First-principles data

formula, space group, theory, calculated Eg (direct) [eV]
K4B5N5F4, Pc, r2SCAN meta-GGA, 5.29
BaCsF₆Lu, R3, HSE06 hybrid DFT, 8.48
BaCCsFO₃, P6̄m2, r2SCAN meta-GGA, 4.76
CaO₂Tl₂, R3̄m, HSE06 hybrid DFT, 2.40